Calculated properties

HSE06 run on SnAlLaBaO6 in F-43m finished: calculated minimum direct energy gap = 5.14 eV, calculated Eg^SOC = 5.14 eV, ρ_calc = 6.96 g/cm3, formation energy ΔEcp relative to the most competing phases = 96 meV atom⁻¹
r2SCAN run on BeAl2O4 (beryllium aluminate) in Pnma finished: calculated minimum direct energy gap = 7.38 eV [measured: band gap 9.0 eV (chrysoberyl, single crystal)]
HSE06 run on PaLi3S4 in P2/c finished: calculated minimum direct energy gap = 2.83 eV, calculated Eg^SOC = 2.68 eV
HSE06 run on Sr4GeTe2 in Cc finished: calculated minimum direct energy gap = 1.37 eV, calculated Eg^SOC = 1.23 eV